Formula & Symmetry & Method & Magnetic moment per atom [μ_B/atom] \\
\hline
W2Ta2As & No. 99 & r²SCAN & 0.0 \\
BaYScO4 & Pnma & r²SCAN & 0.0 \\
melilite-type MnSr2Si2O7 & - & r²SCAN+U & 0.0 \\
TaOI3 & No. 11 & r²SCAN+rVV10 & 0.0 \\
orthorhombic MgB12C2 & - & r²SCAN+rVV10 & 0.0 \\
NbBi2O5Cl & No. 2 & r²SCAN+D4 & 0.0 \\
Zn5S3F4 & No. 18 & r²SCAN+rVV10 & 0.0 \\
WTi7CuLu15O40 & No. 1 & r²SCANh & 0.0 \\
ScMgCsS3 & No. 63 & r²SCAN+rVV10 & 0.0 \\
Li2Ge3Te2O13 & No. 147 & r²SCAN & 0.0 \\
ThBaO3 & No. 62 & r²SCAN+U & 0.0 \\
SeO2 & No. 6 & r²SCAN+rVV10 & 0.0 \\
IrNiSb2 & No. 58 & r²SCAN & 0.0 \\
Co7Ga & Fm-3m & r²SCAN & 1.5 \\
Ni4ScSi & No. 65 & PBEsol & 0.0 \\
AlBi3O6 & No. 4 & r²SCANh & 0.0 \\